First-principles data

A neutral titanium vacancy in trigonal TiZrS4 [P3m1, no. 156] (24-atom supercell, referenced to the pure elements) was studied in PET-OMat-S+D3(BJ) (machine-learned potential), where its formation enthalpy equals 7.59 eV.

A neutral silicon vacancy (next to 2 Mo, 5 Si and 3 W) in monoclinic W2MoSi6 [C2/m, no. 12] (27-atom supercell, referenced to the pure elements) was studied in PET-OMat-S (machine-learned potential), where its formation enthalpy equals 2.25 eV.

Within PBE+D3(BJ), a neutral aluminum vacancy in rhombohedral AlN (aluminium nitride) [R-3m, no. 166] (biaxially strained by +0.8% in the (111) plane, supercell of 32 atoms, nitrogen-rich) (remark: doubtful: it includes the strain energy of another functional's geometry) is found to have a formation enthalpy of 5.36 eV.

The neutral bromine self-interstitial in orthorhombic Bi4O4Cl3Br [Amm2, no. 38] (24-atom supercell, referenced to the pure elements) was studied in PBE, where its formation enthalpy equals 1.98 eV.

The neutral titanium self-interstitial in tetragonal HfZr2TiO8 [I-4, no. 82] (24-atom supercell, referenced to the pure elements) was studied in r2SCAN, where its formation enthalpy equals 1.60 eV.

Within SevenNet-0 (machine-learned potential), a neutral arsenic vacancy (next to 3 Al and 1 In) in monoclinic In2Al4P3As3 [Cm, no. 8] (36-atom supercell, referenced to the pure elements) is found to have a formation enthalpy of 2.82 eV.

A neutral hafnium-on-zirconium antisite in tetragonal Hf3ZrO8 [I-42m, no. 121] (48-atom supercell, referenced to the pure elements) was studied in MACE-MPA-0+D3(BJ) (machine-learned potential), where its formation enthalpy equals -0.63 eV.

A neutral indium vacancy (site 1 of 2) in trigonal In2AlN3 [P3m1, no. 156] (24-atom supercell, referenced to the pure elements) was studied in LAK (remark: doubtful: it includes the strain energy of another functional's geometry), where its formation enthalpy equals 6.26 eV.

The neutral gallium self-interstitial in tetragonal GaAlP2 [P-4m2, no. 115] (32-atom supercell, referenced to the pure elements) was studied in PBE, where its formation enthalpy equals 3.79 eV.

Within PBEsol, the neutral selenium self-interstitial in rhombohedral Zn2SeTe [R3m, no. 160] (+0.5% biaxial strain in the (0001) plane (cubic {111}), 28-atom supercell, referenced to the pure elements) is found to have a formation enthalpy of 1.50 eV.

A neutral lanthanum vacancy in orthorhombic CsLaZnTe3 [Cmcm, no. 63] (36-atom supercell, referenced to the pure elements) was studied in r2SCAN (remark: doubtful: it includes the strain energy of another functional's geometry), where its formation enthalpy equals 7.59 eV.

Within r2SCAN, a neutral phosphorus vacancy (site 1 of 3) in monoclinic Ga2BP3 [Cc, no. 9] (36-atom supercell, referenced to the pure elements) (remark: doubtful: it includes the strain energy of another functional's geometry) is found to have a formation enthalpy of 2.95 eV.